Computed values

At the r2SCAN+rVV10 level, a free-standing (101) film of 6 cation layers cut from tetragonal (P42/nmc) Hf0.5Zr0.5O2 (indexed on a 3.6 × 3.6 × 5.2 Å cell, Hf and Zr in alternate planes, bare, doped with 2 Ga for Hf and 1 O vacancy per 45 Å² cell, dopants in the outermost cation layer) (remark: not checked against measurements; the doped film is only metastable) shows an average effective coordination number of Ga of 4.4, an avg. bond length (Ga) of 1.906 Å, an average Bader effective charge of Ga of 1.91 e, a distance between the two closest Ga atoms of 2.94 Å, a separation of the closest Ga–V_O pair of 1.90 Å and a mean change in the vectors of bonds distant from the dopant sites of 0.02 Å.